compound	symmetry	system	theory	remark	substitution energy [eV]
FeSi	Pm-3m	Pt substituting for Fe, 1 in 16	SevenNet-0 (machine-learned potential)	-	0.68
Mo6PtNi	No. 123	vanadium dopant on a Mo site (next to 8 Mo and 4 Ni), 1/24 substitution	PBEsol	-	-0.03
tetragonal palladium sulfide	-	Zr_{Pd} defect (site 3 of 3), 1/16 substitution	HSE06	doubtful: it includes the strain energy of another functional's geometry	-1.55
Mo2V2S7Se	No. 1	Sb_{S} defect (site 1 of 7), 1/14 substitution	rVV10	-	2.13
Ti2InN MAX phase	-	Se_{N} defect, 1/8 substitution	PBEsol	-	4.01
calcium orthostannate (Ca2SnO4)	No. 55	Gd_{Ca} defect, 1/8 substitution	r²SCAN	doubtful: it includes the strain energy of another functional's geometry	0.33
Al8P7As	No. 38	Ga_{Al} defect (site 6 of 6), 1/16 substitution	LDA	doubtful: it includes the strain energy of another functional's geometry	0.44
kesterite Cu2ZnSnSe4	I-4	Lu substituting for Sn, 1 in 4	HSE06	-	-2.16